- SrY₂BeO₅ (P1̄): DFT-r2SCAN density ρ 4.79 g cm⁻³, formation energy with respect to competing phases 67 meV per atom, energy of cohesion 6.53 eV/atom
- Ir₃O₇ (Immm): DFT-r2SCAN density ρ 9.57 g cm⁻³, formation energy with respect to competing phases 97 meV per atom, energy of cohesion 4.89 eV/atom, DOS(EF) 0.33 per eV per atom
- La₂PtSi₂ (Cmcm): DFT-r2SCAN density ρ 7.34 g cm⁻³, formation energy with respect to competing phases 36 meV per atom, energy of cohesion 5.62 eV/atom, DOS(EF) 0.48 per eV per atom
- CaIrSb (Pnma): DFT-r2SCAN density ρ 9.07 g cm⁻³, energy of cohesion 4.68 eV/atom, DOS(EF) 0.47 per eV per atom
- CoCrO(PO₄) (C2/c): DFT-r2SCAN density ρ 4.30 g cm⁻³, formation energy with respect to competing phases 6 meV per atom, energy of cohesion 5.37 eV/atom
- K₄CaAs₂ (P4̄m2): DFT-r2SCAN density ρ 2.63 g cm⁻³, formation energy with respect to competing phases 222 meV per atom, energy of cohesion 2.09 eV/atom
- YCo₃B₂ (P6/mmm): DFT-PBE density ρ 7.30 g cm⁻³, formation energy with respect to competing phases -13 meV per atom, energy of cohesion 5.78 eV/atom, DOS(EF) 0.52 per eV per atom
- Na₃NCl₆ (P1̄): DFT-r2SCAN density ρ 2.05 g cm⁻³, formation energy with respect to competing phases 36 meV per atom, energy of cohesion 2.84 eV/atom
- RbSnF₃ (R3m): DFT-r2SCAN density ρ 4.04 g cm⁻³, formation energy with respect to competing phases 84 meV per atom, energy of cohesion 3.95 eV/atom
- Li₂Mn₂(SO₄)₃ (I4̄): r²SCAN+U density ρ 2.54 g cm⁻³, formation energy with respect to competing phases 56 meV per atom
- Sr₃Pt₁₇Au₅ (R3̄m): DFT-r2SCAN density ρ 16.27 g cm⁻³, formation energy with respect to competing phases 66 meV per atom, energy of cohesion 5.13 eV/atom, DOS(EF) 0.56 per eV per atom
- LiCeOsSi2 (P4/nmm): DFT-r2SCAN density ρ 7.25 g cm⁻³, formation energy with respect to competing phases 4 meV per atom, energy of cohesion 5.25 eV/atom, DOS(EF) 0.36 per eV per atom
- NaRhGeO4 (Pmc21): DFT-r2SCAN density ρ 6.18 g cm⁻³, formation energy with respect to competing phases 13 meV per atom, energy of cohesion 4.67 eV/atom
- KVN2 (I-42d): DFT-PBE density ρ 2.99 g cm⁻³, formation energy with respect to competing phases -133 meV per atom, energy of cohesion 4.96 eV/atom
- BaAg2As2 (I4/mmm): DFT-r2SCAN density ρ 7.09 g cm⁻³, formation energy with respect to competing phases 17 meV per atom, energy of cohesion 3.28 eV/atom, DOS(EF) 0.31 per eV per atom
- Ba₂NiSbO₆ (R3̄m): DFT-r2SCAN density ρ 6.52 g cm⁻³, formation energy with respect to competing phases 0 meV per atom, energy of cohesion 5.01 eV/atom